Calculated properties

Compound  Symmetry  Functional  Result
Ge3O4  P42/mbc  r²SCAN  first moment of the normalized germanium partial phonon density of states 212 cm^-1; first moment of the normalized oxygen partial phonon density of states 450 cm^-1
GaAlO3  R32  r²SCAN  first moment of the normalized gallium partial phonon density of states 245 cm^-1; first moment of the normalized aluminum partial phonon density of states 419 cm^-1; first moment of the normalized oxygen partial phonon density of states 515 cm^-1